First-principles data

Task: estimate the r2SCAN ΔSCF on r2SCAN+rVV10 geometries result for a C atom (in C8H20HfN2; bonded to 3 H and C; one of 4 alike) of the adsorbed product of the step O-H* + O-Hf(NEt2)3* → (O)2Hf(NEt2)2* + HNEt2 (earlier: Hf(NEt2)4 binds at O-H and loses NEt2 as HNEt2) on amorphous SiO2 with 4.1 OH per nm² (coverage 0.69 per nm²) (remark: not checked against measurements; one small patch, and a learned potential made the glass; the surface is metastable, as it has a lower form; the product may have lower forms).
Answer: core-level C 1s binding-energy shift (relative to C bonded to 3 H and C in gaseous Hf(NEt2)4) -0.35 eV, initial-state part of the C 1s shift (relative to C bonded to 3 H and C in gaseous Hf(NEt2)4) 0.21 eV and final-state (screening) part of the C 1s shift (relative to C bonded to 3 H and C in gaseous Hf(NEt2)4) -0.56 eV